Calculations on a Tc dopant on a Mg site (Tc_Mg) in periclase (MgO) (charge 0, spin 1/2, about D4h symmetry, nucleus: O with 6 Mg at 2.09 to 2.10 Å, 4.7 Å from the atom with the most spin, mean of 8 alike) with DD-PBE0 on HSE06 geometries yield a Fermi contact hyperfine coupling a_iso of ¹⁷O of -0.50 MHz, a ¹⁷O dipolar hyperfine coupling T (A∥ = a_iso + 2T) of -0.20 MHz, a ¹⁷O NQCC of -0.05 MHz and a N↑ − N↓ in the atom's Voronoi cell of 0.001 electrons.
Calculations on the Ti–Y complex (Ti_Zr–Y_Zr) in m-ZrO2 (charge 0, spin 1/2, about C1 symmetry, nucleus: O with 3 Zr at 2.06 to 2.15 Å, 2.7 Å from the atom with the most spin) with DD-PBE0 on HSE06 geometries (remark: a lower, rearranged state exists) yield a Fermi contact hyperfine coupling a_iso of ¹⁷O of -4.72 MHz, a ¹⁷O dipolar hyperfine coupling T (A∥ = a_iso + 2T) of -5.26 MHz, a ¹⁷O NQCC of 0.60 MHz and a N↑ − N↓ in the atom's Voronoi cell of 0.029 electrons.
With PBEsol on HSE06 geometries, we obtain for an Au dopant on an Al site (Au_Al) in alpha-Al2O3 (space group R-3c) (charge -1, spin 1/2, about C1 symmetry, nucleus: O with 3 Al at 1.80 to 1.94 Å and 1 Au at 2.05 Å, 2.05 Å from the atom with the most spin) a Fermi contact hyperfine coupling a_iso of ¹⁷O of -38.0 MHz, a ¹⁷O dipolar hyperfine coupling T (A∥ = a_iso + 2T) of -20.5 MHz and a N↑ − N↓ in the atom's Voronoi cell of 0.119 electrons.
With DD-PBE0 on HSE06 geometries, we obtain for the Ga–N complex (Ga_In–N_O) in bixbyite In2O3 (charge 0, spin 1/2, on the In site with 6 O at a mean 2.19 Å, about C1 symmetry, nucleus: O with 4 In at 2.15 to 2.22 Å, 2.88 Å from the atom with the most spin) a Fermi contact hyperfine coupling a_iso of ¹⁷O of -7.94 MHz, a ¹⁷O dipolar hyperfine coupling T (A∥ = a_iso + 2T) of -5.26 MHz, a ¹⁷O NQCC of 1.15 MHz and a N↑ − N↓ in the atom's Voronoi cell of 0.029 electrons.
Calculations on the Al–H complex (Al_Ti–H_i) in rutile (TiO2) (charge +1, spin 1/2, about C1 symmetry, nucleus: O with 2 Ti at 1.85 to 2.06 Å and 1 Al at 1.95 Å, 2.68 Å from the atom with the most spin) with HSE06 yield a Fermi contact hyperfine coupling a_iso of ¹⁷O of -6.97 MHz, a ¹⁷O dipolar hyperfine coupling T (A∥ = a_iso + 2T) of -4.26 MHz, a N↑ − N↓ in the atom's Voronoi cell of 0.023 electrons, a spin-up minus spin-down s occupation in the atom's PAW sphere of 0.001 electrons and a Np↑ − Np↓ in the atom's PAW sphere of 0.021 electrons.
With r²SCAN on HSE06 geometries, we obtain for the In–H complex (In_Hf–H_i) in monoclinic HfO2 (charge +1, spin 1/2, about C1 symmetry, nucleus: O with 2 Hf at 2.06 to 2.09 Å and 1 In at 2.07 Å, 2.72 Å from the atom with the most spin) (remark: in a test radical the isotropic part was over 25% off the all-electron value) a Fermi contact hyperfine coupling a_iso of ¹⁷O of -7.64 MHz and a ¹⁷O dipolar hyperfine coupling T (A∥ = a_iso + 2T) of -6.17 MHz.
With PBEsol on HSE06 geometries, we obtain for Fe on Ga's site next to Zn on Ga's site in β-Ga2O3 (space group C2/m) (charge +1, spin 3/2, on the Ga site with 4 O at a mean 1.84 Å and the Ga site with 6 O at a mean 2.00 Å, about C1 symmetry, nucleus: O with 1 Fe at 1.72 Å, 1 Zn at 2.07 Å and 1 Ga at 2.10 Å, 1.72 Å from the atom with the most spin) (remark: the ground state is unsure) a Fermi contact hyperfine coupling a_iso of ¹⁷O of -6.68 MHz, a ¹⁷O dipolar hyperfine coupling T (A∥ = a_iso + 2T) of 11.1 MHz, a ¹⁷O NQCC of -4.02 MHz and a N↑ − N↓ in the atom's Voronoi cell of 0.342 electrons.
With r²SCAN on HSE06 geometries, we obtain for the La–Sc complex (La_Zr–Sc_Hf) in hafnium zirconium oxide (HfZrO4) (space group Pc) (polar orthorhombic phase, Hf and Zr in alternate (001) planes, charge -1, spin 1/2, about C1 symmetry, nucleus: O with 1 O at 2.09 Å, 1 Hf at 2.16 Å, 2 Zr at 2.18 to 2.23 Å and 1 Sc at 2.40 Å, 2.09 Å from the atom with the most spin) (remark: this charge is never the stable one; in a test radical the isotropic part was over 25% off the all-electron value) a Fermi contact hyperfine coupling a_iso of ¹⁷O of -89.4 MHz and a ¹⁷O dipolar hyperfine coupling T (A∥ = a_iso + 2T) of -61.5 MHz.
Calculations on an Y dopant on a Ge site (Y_Ge) in alpha-quartz GeO2 (charge +2, spin 3/2, about C1 symmetry, nucleus: O with 2 Ge at 1.75 Å, 5.13 Å from the atom with the most spin) with DD-PBE0 on HSE06 geometries (remark: a lower, rearranged state exists; a state with opposed spins is lower; the ground state is unsure) yield a Fermi contact hyperfine coupling a_iso of ¹⁷O of -1.69 MHz, a ¹⁷O dipolar hyperfine coupling T (A∥ = a_iso + 2T) of -2.02 MHz, a ¹⁷O NQCC of -7.34 MHz and a N↑ − N↓ in the atom's Voronoi cell of 0.030 electrons.
Calculations on a Re dopant on a Zn site (Re_Zn) in wurtzite ZnO (space group P63mc) (charge +2, spin 3/2, about Cs symmetry, nucleus: O with 1 Re at 1.98 Å and 3 Zn at 1.99 to 2.09 Å, 1.98 Å from the atom with the most spin, mean of 2 alike) with r²SCAN on HSE06 geometries (remark: in a test radical the isotropic part was over 25% off the all-electron value) yield a Fermi contact hyperfine coupling a_iso of ¹⁷O of -21.5 MHz and a ¹⁷O dipolar hyperfine coupling T (A∥ = a_iso + 2T) of 4.39 MHz.
With r²SCAN on HSE06 geometries, we obtain for Ca on Y's site next to Zr on Y's site in cubic Y2O3 (space group Ia-3) (charge +1, spin 1/2, on the Y site with 6 O at a mean 2.28 Å and the Y site with 6 O at a mean 2.28 Å, about C1 symmetry, nucleus: O with 4 Y at 2.26 to 2.35 Å, 2.83 Å from the atom with the most spin) (remark: in a test radical the isotropic part was over 25% off the all-electron value) a Fermi contact hyperfine coupling a_iso of ¹⁷O of -12.5 MHz and a ¹⁷O dipolar hyperfine coupling T (A∥ = a_iso + 2T) of -14.7 MHz.
Calculations on the Hf–N complex (Hf_La–N_O) in hexagonal La2O3 (charge +1, spin 1/2, on the O site with 6 La at a mean 2.73 Å, about C1 symmetry, nucleus: O with 1 Hf at 2.12 Å and 3 La at 2.47 to 2.58 Å, 2.63 Å from the atom with the most spin) with r²SCAN on HSE06 geometries (remark: this charge is never the stable one; in a test radical the isotropic part was over 25% off the all-electron value) yield a Fermi contact hyperfine coupling a_iso of ¹⁷O of -25.7 MHz and a ¹⁷O dipolar hyperfine coupling T (A∥ = a_iso + 2T) of -13.7 MHz.
With r²SCAN on HSE06 geometries, we obtain for C on Si's site next to interstitial Li in α-quartz SiO2 (space group P3221) (charge 0, spin 1/2, about C1 symmetry, nucleus: O with 1 C at 1.35 Å and 1 Si at 1.64 Å, 1.35 Å from the atom with the most spin) (remark: in a test radical the isotropic part was over 25% off the all-electron value) a Fermi contact hyperfine coupling a_iso of ¹⁷O of -15.1 MHz and a ¹⁷O dipolar hyperfine coupling T (A∥ = a_iso + 2T) of -18.5 MHz.
With PBEsol on HSE06 geometries, we obtain for the O–Sc complex (O_C–Sc_Si) in 4H-SiC (4H polytype, charge 0, spin 1/2, on the hexagonal site of C and the quasi-cubic site of Si, about C1 symmetry, nucleus: O with 2 Si at 1.73 Å and 1 Sc at 2.05 Å, part of the defect, 2.54 Å from the atom with the most spin) a Fermi contact hyperfine coupling a_iso of ¹⁷O of -95.7 MHz, a ¹⁷O dipolar hyperfine coupling T (A∥ = a_iso + 2T) of -9.78 MHz, a ¹⁷O NQCC of -4.90 MHz and a N↑ − N↓ in the atom's Voronoi cell of 0.095 electrons.
Calculations on the F–P complex (F_O–P_Si) in zircon (ZrSiO4) (charge +1, spin 1/2, about Cs symmetry, nucleus: O with 1 P at 1.54 Å and 2 Zr at 2.22 to 2.41 Å, 1.54 Å from the atom with the most spin, mean of 2 alike) with DD-PBE0 on HSE06 geometries (remark: this charge is never the stable one) yield a Fermi contact hyperfine coupling a_iso of ¹⁷O of -36.4 MHz, a ¹⁷O dipolar hyperfine coupling T (A∥ = a_iso + 2T) of -16.0 MHz, a ¹⁷O NQCC of -5.28 MHz and a N↑ − N↓ in the atom's Voronoi cell of 0.088 electrons.
With HSE06, we obtain for the Si–Si complex (Si_Hf–Si_Hf) in zircon-type HfSiO4 (charge -1, spin 1/2, about C1 symmetry, nucleus: O with 2 Si at 1.68 to 1.79 Å and 1 Hf at 2.27 Å, 1.79 Å from the atom with the most spin) (remark: this charge is never the stable one) a Fermi contact hyperfine coupling a_iso of ¹⁷O of -33.5 MHz, a ¹⁷O dipolar hyperfine coupling T (A∥ = a_iso + 2T) of -8.64 MHz, a ¹⁷O NQCC of 4.66 MHz, an electric field gradient asymmetry parameter of 0.72, a N↑ − N↓ in the atom's Voronoi cell of 0.050 electrons and a spin-up minus spin-down s occupation in the atom's PAW sphere of 0.004 electrons.